[B3LYP-D4/C-PCM] the third transition state in the aqueous cleavage of the Hf-O bond of Hf(OH)3-OZr(OH)3 (a cluster model of doped or mixed HfO2) by H3PO4, 3 further explicit waters, etchant at 1 mol/L, a path on which the metal first binds the new group; at this point: Hf-O breaks: Hf–O_LG distance (LG: leaving group) = 2.741 Å, unsigned wavenumber of the imaginary mode = 164 cm⁻¹
[ωB97X-D3(BJ)] gas-phase reaction HfCp2Cl2 + HOSiH2OSiH2OH → Hf(OSiH2OSiH2OH)CpCl2 + CpH, second reactant: a molecular model of a pair of neighbouring silanols; surface modeled: silica (remark: the new group bends back onto the metal, which a surface may not allow): interatomic distance R(Hf-O) of the newly created bond in the first product = 1.97 Å, Mayer's bond order for the new hafnium-oxygen bond in the first-listed product = 0.94, Hirshfeld charge of Hf in the first product = 0.62 e
[B3LYP-D4/C-PCM] second intermediate (Int2) in aqueous HF/H3O⁺ cleavage of the Hf-O bond in the Hf(OH)F2-OHf(OH)3 HfO2 cluster model, 3 further explicit waters, etchant at 1 mol/L, its parts already together, a path on which the metal first binds the new group; at this point: with the bond whole and a new group other than water on the metal: Hf–O_LG distance (LG: leaving group) = 2.149 Å
[B3LYP-D4/C-PCM] second transition state (TS2) in the mechanism by which HF cleaves the Hf–O bond of Hf(OH)3-OHf(OH)3 (a cluster representing HfO2) in water, 4 further explicit waters, etchant at 1 mol/L, a path on which the metal first binds the new group; at this point: 2 H transfers: Hf–O_LG distance (LG: leaving group) = 2.316 Å, unsigned wavenumber of the imaginary mode = 721 cm⁻¹
[ωB97X-D3(BJ)] homogeneous gas-phase protolytic reaction between Hf(CH3O)2(OH)2 and H2O producing Hf(CH3O)(OH)3 and CH3OH: interatomic distance R(Hf-O) of the newly created bond in the first product = 1.94 Å, Mayer's bond order for the new hafnium-oxygen bond in the first-listed product = 0.99, Hirshfeld charge of Hf in the first product = 0.88 e, interatomic distance R(H-O) of the newly created bond in the second product = 0.96 Å, Mayer bond order of the second product's new hydrogen–oxygen bond = 0.98